Computed values

According to CHGNet 0.3.0 (machine-learned potential), the (001) surface of rock-salt ScN (Fm-3m) (6.8 Å film) has an E_surf of 0.74 J/m2.
At the DFT (PBEsol) level, the (110) facet of tetragonal AgGaS₂ (t_film = 10.0 Å) shows an E_surf of 0.43 J/m2.
At the DFT (r2SCAN) level, the (010) facet of TiNiS₂ (Imm2, No. 44) (t_film = 11.2 Å) (remark: doubtful: it includes the strain energy of another functional's geometry) shows an E_surf of 0.86 J/m2.
At the PET-OMat-S (machine-learned potential) level, the (110) facet of Al₂Pd₃ (I4/mmm, No. 139) (t_film = 8.7 Å) shows an E_surf of 1.20 J/m2.
According to rigid-ion Morse (force field), the (11-20) surface of CaZrO3 (P3m1) (5.3 Å film) has an E_surf of 1.45 J/m2.
According to PBE+SOC, the (001) facet of Pt (Fm-3m, No. 225) (t_film = 9.9 Å) (remark: doubtful: it includes the strain energy of another functional's geometry) has an E_surf of 1.83 J/m2. As measured, Pt (Fm-3m) has a mean surface energy of 2.28 J/m² (at the melting point).
According to DFT (PBE), the (11-20) surface of YTaC2 (R-3m) (8.1 Å film) (remark: doubtful: it includes the strain energy of another functional's geometry) has an E_surf of 2.46 J/m2.
At the PET-OMAD-S (machine-learned potential) level, the (10-10) facet of Li₃YBi₂ (P-3m1, No. 164) (t_film = 16.1 Å) shows an E_surf of 0.85 J/m2.
At the PET-OMAD-S (machine-learned potential) level, the (001) facet of PdSn₄ (Ccce, No. 68) (t_film = 12.8 Å) shows an E_surf of 0.76 J/m2.
According to r2SCAN+rVV10, the (100) facet of Ga₂S₂Te (I4₁md, No. 109) (t_film = 10.8 Å) (remark: doubtful: the cell's symmetry or starting geometry may have kept it from a lower structure) has an E_surf of 0.96 J/m2.
According to DFT (PBE), the (010) surface of marcasite FeTe2 (Pnnm) (9.4 Å film) (remark: doubtful) has an E_surf of 0.85 J/m2.
According to DFT (LDA), the (11-20) facet of CdZnS₂ (R3m, No. 160) (t_film = 4.0 Å) (remark: doubtful: it includes the strain energy of another functional's geometry) has an E_surf of 0.52 J/m2.
According to DFT (r2SCAN), the (110) surface of PdAu (P4/nmm) (6.1 Å film) (remark: doubtful: it includes the strain energy of another functional's geometry) has an E_surf of 1.47 J/m2.
At the BLYP level, the (11-20) facet of YAlO₃ (R-3c, No. 167) (t_film = 5.3 Å) (remark: doubtful: it includes the strain energy of another functional's geometry) shows an E_surf of 1.04 J/m2.
At the DFT (PBEsol) level, the (11-20) facet of Lu₂Pt₂BiSb (R3m, No. 160) (t_film = 9.2 Å) shows an E_surf of 1.26 J/m2.
According to EAM (force field), the (0001) surface of hcp Fe (P63/mmc) (3.8 Å film) has an E_surf of 2.27 J/m2. In experiments on Fe (Im-3m), the mean surface energy is 1.95 J/m² (in ultra high vacuum or helium).